DFT results

compound, symmetry, system, theory, remark, result
Y3PtIn3Sn2, #189, "(10-10) face, 19.5 Å thick film", MACE-MPA-0 (machine-learned potential), -, surface energy 0.76 J/m²
MgPd5Ga, #123, -, r²SCAN, -, lattice constant a 4.106 Å; lattice constant c 6.557 Å
HfTiN2, I41/amd, -, PET-OMat-S (machine-learned potential), -, energy of formation -1.78 eV per atom
MoAl4, I4/m, "(110) surface, 9.3 Å film", r2SCAN+SOC, -, density of states within about 0.2 eV of the Fermi level 0.552 states/eV per atom
YZr2Ni9, R-3m, -, PBEsol, -, volume 13.2 Å³ per atom
Al7P2As5, #119, "neutral point defect V(Al) (site 1 of 4), supercell size: 70 atoms", HISS, -, computed gap between filled and empty levels 1.031 eV; net spin moment of the cell 3 μB; largest spin moment on one atom 0.341 μB
Ta4FePt, P4/mcc, "neutral Pt vacancy, 24-atom cell", r2SCAN+rVV10, -, density of states within about 0.4 eV of the Fermi level 0.939 states/eV per atom
Co2VSiGe, #63, -, r2SCAN+rVV10, -, computed band gap 0.00 eV
La3Au8In3, P-1, -, v2-sregTM, -, density of states within about 0.4 eV of the Fermi level 0.521 states/eV per atom
Sn3GeTe4, Amm2, -, r2SCAN+rVV10, -, computed band gap 0.00 eV
BaPt2, Fd-3m, -, r2SCAN+rVV10, -, density of states within about 0.4 eV of the Fermi level 0.436 states/eV per atom
W3MoGe2Si6, #6, "neutral point defect V(Si) (next to 2 Ge, 3 Si and 5 W), supercell size: 24 atoms", rev-vdW-DF2, -, density of states within about 0.4 eV of the Fermi level 0.364 states/eV per atom
LuScO2, #166, -, optB88-vdW, -, computed widest gap near the Fermi level 0.290 eV
Cu2ZnSnS4, I-42m, "Mo substituting for Zn, 1 in 5", CAM-B3LYP, doubtful, net spin moment of the cell 2 μB
Hf2NiSi2, #127, "(100) face, 6.1 Å thick film", HISS, -, ionization potential 3.96 eV
pyrite-type GeN2, #205, "(110) face, 8.3 Å thick film", WC, -, work function 5.03 eV
Sn2Se3, #166, "nanosheet, 3-layer-thick film", r2SCAN+D3(BJ), -, density of states within about 0.2 eV of the Fermi level 0.352 states/eV per atom
Ba2SrSb2, #164, "(10-10) face, 9.9 Å thick film", r²SCAN, -, mean distance to the nearest neighbour 3.358 Å; distance between the film's outermost nuclei 8.359 Å; shortest distance between two atoms 3.329 Å
Mo2Cr3Fe, #166, -, PBEsol, -, density of states within about 0.4 eV of the Fermi level 1.355 states/eV per atom
Sc6GeS5, C2/m, "P substituting for S (site 3 of 3), 1 in 20", MACE-MPA-0 (machine-learned potential), -, substitution energy 0.50 eV
Hf6AlInP2, #38, -, r²SCAN, -, density of states within about 0.4 eV of the Fermi level 0.597 states/eV per atom; energy of mixing from Hf3AlP and Hf3InP in the Cmcm structure -4.454 meV/atom
ZrTaC2, #59, "(010) face, 4.6 Å thick film", mBEEF, -, work function 3.11 eV
Zr3Sn, Pm-3m, "(111) surface, 7.6 Å film", PBEsol, -, work function 4.16 eV
FeCo5Al4, -, "(110) film, about 8 Å thick, with Zn for the outermost Al", vdW-DF2, -, density of states within about 0.2 eV of the Fermi level 0.745 states/eV per atom; largest spin moment on one atom 2.735 μB
PtCu4Ga, #164, "(11-20) face, 4.1 Å thick film", PBEsol, -, surface energy 1.44 J/m²
NiAl3, Pnma, "Zn substituting for Ni, 1 in 8", PBEsol, -, substitution energy 2.06 eV
TiBi4, #124, -, r²SCAN, doubtful, density of states within about 0.2 eV of the Fermi level 0.625 states/eV per atom
Sr2CaPbTe4, #10, -, LDA, -, computed widest gap near the Fermi level 2.016 eV; computed gap between filled and empty levels 2.016 eV
NiV2S4, #12, "(001) face, 10.4 Å thick film", HSEsol, doubtful: it includes the strain energy of another functional's geometry, surface energy 2.01 J/m²
Zr3Ti3SiAs2, #157, "point defect P(As), 1 out of 6", SevenNet-0 (machine-learned potential), -, substitution energy -0.57 eV
GdCrO4, -, "(110) film, about 10 Å thick", PBEsol, -, net moment 1.33 μB per atom
Cs2ZnSi, #63, "(010) face, 19.4 Å thick film", r²SCAN, -, mean distance to the nearest neighbour 3.004 Å; distance between the film's outermost nuclei 20.22 Å; shortest distance between two atoms 2.314 Å